DFT results

* VSn2 (P6422, hexagonal): GGA-PBEsol near-Fermi-level density of states (DOS, window half-width ≈ 0.2 eV) 0.736 states/eV per atom, spin polarisation of the electronic states near the Fermi level 28.02 %, maximum spin magnetic moment on a single atom 0.435 μ_B
* Ce3Ni2B2N3 (I4/mmm, tetragonal), (001) plane strained biaxially by +1%: GGA-PBEsol near-Fermi-level density of states (DOS, window half-width ≈ 0.2 eV) 1.140 states/eV per atom, total energy per atom referenced to zero strain 2.845 meV/atom, average in-plane stress (tensile positive) 3.295 GPa
* Cu2Te3 (R-3m, rhombohedral): DFT-LDA near-Fermi-level density of states (DOS, window half-width ≈ 0.2 eV) 0.562 states/eV per atom
* TiIr2Al5 (I4/mmm, tetragonal): r²SCAN near-Fermi-level density of states (DOS, window half-width ≈ 0.2 eV) 0.390 states/eV per atom, G_VRH 98.85 GPa, Young's modulus E in the Hill approximation 243.5 GPa, elastic stiffness coefficient c11 280.2 GPa, elastic stiffness coefficient c12 104.7 GPa, elastic stiffness coefficient c13 94.33 GPa
* Ge4SiC5 (Cm), +1.5% uniaxial strain along [010]: GGA-PBEsol (remark: doubtful) near-Fermi-level density of states (DOS, window half-width ≈ 0.2 eV) 0.124 states/eV per atom
* L10 FeNi (P4/mmm), +2.4% uniaxial strain along [001], other dimensions held: r2SCAN-L near-Fermi-level density of states (DOS, window half-width ≈ 0.2 eV) 0.611 states/eV per atom, mean carrier speed at the Fermi energy 4.800 10⁵ m/s, spin polarisation of the electronic states near the Fermi level -50.88 %, maximum spin magnetic moment on a single atom 2.742 μ_B, total energy per atom referenced to zero strain 4.759 meV/atom, stress along the uniaxial loading direction (positive for tension) 6.579 GPa; vs measured: unstrained Fe0.5Ni0.5 (alloy, Fm-3m): ordered moment 2.54 μB (single crystal, for Fe, 300 K, disordered, neutron scattering)
* Nb2MoSe4Te2 (P3m1, trigonal): TM near-Fermi-level density of states (DOS, window half-width ≈ 0.2 eV) 0.800 states/eV per atom
* SbScSeTe2 (R3m, rhombohedral): DFT-LDA near-Fermi-level density of states (DOS, window half-width ≈ 0.2 eV) 0.049 states/eV per atom